CaCrO₅P in C2/c, no. 15 by r²SCAN+U -> nearest neighbours (P–O) 1.54 Å, nearest neighbours (Cr–O) 1.86 Å, nearest neighbours (Ca–O) 2.15 Å
barium calcium molybdenum oxide Ba₂CaMoO₆ in C2/m, no. 12 by r2SCAN meta-GGA -> nearest neighbours (Mo–O) 1.92 Å, nearest neighbours (Ca–O) 2.29 Å, nearest neighbours (Ba–O) 2.76 Å
IO₆Pb₂Rb in P2₁/c, no. 14 by r2SCAN meta-GGA -> nearest neighbours (I–O) 1.88 Å, nearest neighbours (Pb–O) 2.39 Å, nearest neighbours (Rb–O) 2.77 Å
cesium nickel fluoride Cs₃NiF₇ in P4/mbm, no. 127 by r²SCAN+U -> nearest neighbours (Ni–F) 1.78 Å, nearest neighbours (Cs–F) 2.99 Å
Sr2PuVO6 in P21/c by r²SCAN+U -> nearest neighbours (V–O) 1.88 Å, nearest neighbours (Pu–O) 2.18 Å, nearest neighbours (Sr–O) 2.52 Å
sodium copper palladium oxide Na₂CuPd₂O₆ in C2/m, no. 12 by r2SCAN meta-GGA -> nearest neighbours (Cu–O) 1.94 Å, nearest neighbours (Pd–O) 2.00 Å, nearest neighbours (Na–O) 2.36 Å
C₃₂H₂₆CrN₆S₈ in P1̄, no. 2 by r²SCAN+rVV10 -> nearest neighbours (H–C) 1.08 Å, nearest neighbours (N–C) 1.18 Å, nearest neighbours (C–C) 1.36 Å, nearest neighbours (C–S) 1.61 Å, nearest neighbours (N–Cr) 1.97 Å
C₈H₁₂O₈Si in P4̄2₁c, no. 114 by r²SCAN+rVV10 -> nearest neighbours (H–C) 1.09 Å, nearest neighbours (C–O) 1.21 Å, nearest neighbours (Si–O) 1.64 Å
NdP₃O₉·3H₂O in P6̄, no. 174 by r2SCAN meta-GGA -> nearest neighbours (H–O) 0.97 Å, nearest neighbours (P–O) 1.49 Å, nearest neighbours (Nd–O) 2.48 Å
CuGe₅O₁₄Pb₃ in C2/c, no. 15 by r2SCAN meta-GGA -> nearest neighbours (Ge–O) 1.72 Å, nearest neighbours (Cu–O) 1.92 Å, nearest neighbours (Pb–O) 2.27 Å
Sn4PSe3 in P2/c by r²SCAN+rVV10 -> nearest neighbours (Sn–P) 2.80 Å, nearest neighbours (Sn–Se) 2.89 Å
intermetallic YScPtCu in Amm2, no. 38 by r2SCAN meta-GGA -> nearest neighbours (Pt–Cu) 2.68 Å, nearest neighbours (Sc–Cu) 2.85 Å, nearest neighbours (Y–Pt) 2.87 Å